Calculated properties

With rev-vdW-DF2, we obtain for WMoSTe3 (space group P3m1) (+2.4% uniaxial strain along [1-100]) a strain energy of 5.633 meV atom⁻¹ and an applied uniaxial stress (σ > 0 for tension) of 2.999 GPa.